DFT results

We ran PBEsol on orthorhombic CuBaSi<sub>2</sub> (space group Cmcm) and found that its V/N is 20 Å³ per atom.
We ran HSE06+BSE on Pb2H2O2ClBr (space group P3m1) and found that its optical reflectance for 589 nm light is 17.26 % and its n at 589 nm is 2.421.
When Y3Sc3Zn2N2 (space group R-3m) (1 + 1 superlattice) is calculated with PBEsol, the B<sub>0</sub> is 98 GPa.
We ran HSE06 on Ca2Eu2As2O (space group I4/mmm) (1 + 1 superlattice) (remark: doubtful) and found that its computed band gap E<sub>g</sub> is 0.8 eV.
We ran rVV10 on 3R-niobium(IV) sulfide and found that its near-Fermi-level density of states (DOS, window half-width ≈ 0.4 eV) is 0.733 states/eV per atom, its Hill-averaged shear modulus G<sub>H</sub> is 24.95 GPa, its VRH Young's modulus is 64.44 GPa, its second-order elastic constant C<sub>11</sub> is 166.0 GPa, its second-order elastic constant C<sub>12</sub> is 62.85 GPa and its second-order elastic constant C<sub>13</sub> is 12.04 GPa.
We ran PBEsol on orthorhombic Sc<sub>3</sub>PS<sub>2</sub> (space group Immm) and found that its near-Fermi-level density of states (DOS, window half-width ≈ 0.4 eV) is 0.414 states/eV per atom.
When orthorhombic AgPdRhZr (space group Pmmm) is calculated with WC, the optical reflectance for 589 nm light is 63.76 %, the n at 589 nm is 5.751, the extinction coefficient κ (λ = 589 nm) is 4.231, the n at 193 nm is 1.185 and the extinction coefficient κ (λ = 193 nm) is 2.030.
We ran HSE06+BSE on α-cristobalite germanium(IV) oxide (space group P4<sub>1</sub>2<sub>1</sub>2) and found that its lowest direct exciton binding energy is 1.037 eV and its n(589 nm) with excitonic effects is 1.765. Measurements on GeO2 (quartz, P3121) find a refractive index of 1.735.
We ran PET-OMat-S (machine-learned potential) on Ba2Sr2Pt2AuZn (space group P-6m2) (2 + 2 superlattice) and found that its Hill-averaged shear modulus G<sub>H</sub> is 9.85 GPa, its VRH Young's modulus is 26.69 GPa, its second-order elastic constant C<sub>11</sub> is 57.77 GPa, its second-order elastic constant C<sub>12</sub> is 35.57 GPa, its second-order elastic constant C<sub>13</sub> is 11.20 GPa and its second-order elastic constant C<sub>33</sub> is 50.16 GPa.
We ran optB86b-vdW on orthorhombic Ni<sub>4</sub>MoV (space group Pmmm) (1/1 SL) and found that its computed band gap E<sub>g</sub> is 0.0 eV.
When cubic ReSSe (space group F-43m) is calculated with TASK, the hole effective mass m<sub>h</sub>* harmonically averaged over directions is 0.512 m_e.
When tetragonal NiAu<sub>2</sub>Li<sub>2</sub> (space group P4/mmm) (1/1 SL) is calculated with SevenNet-l3i5 (machine-learned potential), the E<sub>form</sub> is -0.2 eV per atom.
When tetragonal Ga<sub>2</sub>YSb (space group P4/mmm) is calculated with SevenNet-l3i5 (machine-learned potential), the V/N is 23 Å³ per atom.
When orthorhombic GaLaSe<sub>2</sub> (space group Pmn2<sub>1</sub>) is calculated with PBEsol, the m<sub>e</sub>* is 0.51 m_e.
We ran LAK on B19 WIr (space group Pmma) and found that its near-Fermi-level density of states (DOS, window half-width ≈ 0.4 eV) is 0.599 states/eV per atom.
When hexagonal InAu<sub>6</sub>Ag (space group P-6m2) is calculated with PET-MAD-S 1.6 (machine-learned potential), the V/N is 18 Å³ per atom.